First-principles data

When BiTaO₄ (bismuth tantalum oxide) [C2/c] is calculated with DFT (r2SCAN), the ε(0) is 56.3. Experiment gives BiTaO4 (phase not stated) a static permittivity of 43.5 (ceramic, microwave frequency).